First-principles data

encounter complex in the gas-phase protolytic reaction of WCl₅ with CH₃CH₂OH yielding W(CH₃CH₂O)Cl₄ and HCl, doublet
functional: ωB97X-D3(BJ)
W–Cl separation for the bond that undergoes scission in the reaction: 2.33 angstrom
Mayer bond index of the W-Cl bond that the reaction cleaves: 1.01
H–O separation for the bond that undergoes scission in the reaction: 0.97 angstrom
Mayer bond index of the H-O bond that the reaction cleaves: 0.92
W–O distance (bond formed in the reaction): 2.20 angstrom
MBO of the W–O bond that forms in the reaction: 0.40

WCl₂F₃ + HF → WClF₄ + HCl protolysis transition state in the gas phase, doublet path
functional: ωB97X-D3(BJ)
bond-breaking W···Cl distance: 2.54 angstrom
Mayer bond order of the breaking W–Cl bond: 0.53
bond-breaking H···F distance: 1.26 angstrom
Mayer bond order of the breaking H–F bond: 0.33
forming W–F bond length: 2.05 angstrom
BO_Mayer(W–F) of the forming bond: 0.57